Simulation summary

HLE17 predicts that Pd7Cu4In (P-1, #2) has an average DOS within approximately ±0.4 eV of the Fermi level of 0.288 states/eV per atom.
DFT-r2SCAN predicts that Se substituting for P (4-fold site) in Na3Ca3AlP4 (P63mc) (1 in 16) has a calculated widest DOS gap near the Fermi level EF of 1.526 eV and a calculated ε(lowest unoccupied) − ε(highest occupied) of 0.000 eV.
DFT-HSE06 gives the (001) surface plane of SrPS4 (P-1, #2) (slab thickness = 14.9 Å) a surface energy σ of 0.2 J/m2.
SevenNet-0 (machine-learned potential) predicts that La10ZnAgPb6 (P-31m, #162) has a heat of formation of -0.6 eV atom⁻¹.
DFT-PBEsol gives a neutral Co vacancy (VCo) (site 1 of 2) in martensitic NbCo2Sn (cell size N_atoms = 32) (remark: doubtful: the result may have an error that comes from the set-up or the analysis) an average displacement of first-nearest-neighbor atoms away from the defect site of 0.003 Å.
DFT (LDA) gives substitutional Ga on the Al site (GaAl) (next to 2 Al) in Y3CuAl3 (P-1, #2) (on 1 of 12 sublattice sites) an average DOS within approximately ±0.4 eV of the Fermi level of 0.868 states/eV per atom.
DFT-PBEsol predicts that substitutional O on the As site (OAs) (site 3 of 3) in InGa5PAs5 (P2, #3) (on 1 of 10 sublattice sites) has a ΔE_sub of -0.8 eV.
TM predicts that NpOS (P4/nmm, #129) has a max. atomic spin moment ms of 3.116 Bohr magnetons.